Simulation summary

Within r²SCAN+U fit to orders, cubic perovskite F3NiRb is found to have a magnon band width W_mag (fit to spin configurations) of 61 meV, a Curie-Weiss temperature from energy mapping of -254 K, a spin-wave speed c from a spin model fitted to the energies of magnetic orderings of 21.7 km/s and a mean-field Néel temperature T_N from energy mapping of 236 K. In the lab, F3NiRb (P63/mmc) shows a Curie-Weiss temperature of -130 K. Within r²SCAN+U+rVV10 fit to orders, CrF6KPd (space group #216) is found to have a magnon band width W_mag (fit to spin configurations) of 120 meV, a Curie-Weiss temperature from energy mapping of 220 K and a spin wave stiffness coefficient from exchange constants fitted to spin configurations of 91 meV Å². AgF6Ni2Rb (space group #225) was studied in r²SCAN+U fit to orders, where its magnon band width W_mag (fit to spin configurations) equals 68 meV, its Curie-Weiss temperature from energy mapping equals -283 K, its spin-wave speed c from a spin model fitted to the energies of magnetic orderings equals 23.9 km/s and its mean-field Néel temperature T_N from energy mapping equals 264 K. Within r²SCAN fit to orders, OV (space group #59) is found to have a magnon band width W_mag (fit to spin configurations) of 340 meV, a Curie-Weiss temperature from energy mapping of -2899 K and a spin-wave speed c from a spin model fitted to the energies of magnetic orderings of 99.6 km/s.